DFT results

compound; space group; method; result
HfHSeI; R3m; DFT-HSE06; calculated band gap 2.49 eV
CsCeGeSe₄; P2₁; r2SCAN+rVV10; "energy above hull 0.0 meV/atom; cohesive energy 4.23 eV/atom; density 4.96 g/cm³"
La₂Ir₄GeP₃; P4̄m2; DFT-r2SCAN; "electrons per atom (filled shells, La 5d) 2.3; band centre from the Fermi level (filled shells, La 5d) -3.22 eV; electrons per atom (filled shells, La 4f) 0.2; band centre from the Fermi level (filled shells, La 4f) -2.21 eV; electrons per atom (filled shells, Ir 5d) 7.9; band centre from the Fermi level (filled shells, Ir 5d) -3.49 eV"
Cs₂Tl₃NpO₆; C2/m; DFT-r2SCAN; "field gradient Vzz (Cs) 9.46 ×10²¹ V/m²; field gradient's asymmetry (Cs) 0.11; quadrupole coupling size (Cs) 0.785 MHz; highest NQR line (Cs) 0.168 MHz; field gradient Vzz (Np) -35.2 ×10²¹ V/m²; field gradient's asymmetry (Np) 0.23"